Calculated properties

Mg at the Σ3 (111)[1-10] symmetric tilt grain boundary in bcc W, substituting for W, 2.87 solute atoms per nm² / r²SCAN + Landauer transport (remark: this method missed its lab check on pure metals' clean boundaries; the functionals differ widely on the added resistance; may not be converged) / excess specific resistance relative to the clean boundary: -0.020 fΩ m² / specific resistance: 1.45 fΩ m² / mean electron reflectivity: 55.1 % / area-normalized Landauer conductance: 0.3794 ×10¹⁵ S/m²
C interstitial at the asymmetric Σ27 (1 -4 1)/(-11 -4 5) grain boundary in fcc Ir (35.4° misorientation), ML-potential energy ranking 105 of 148 (1 = lowest energy), solute loading 1.06 atoms per nm² / PBEsol + Landauer transport (remark: the same calculation in r2SCAN missed its lab check on pure metals' clean boundaries) / excess specific resistance relative to the clean boundary: 0.057 fΩ m² / specific resistance: 0.668 fΩ m² / mean probability of electron backscattering into the (1 -4 1) grain for incidence from that grain: 58.2 % / mean probability of electron backscattering into the (-11 -4 5) grain for incidence from that grain: 57.4 % / area-normalized Landauer conductance: 0.8655 ×10¹⁵ S/m²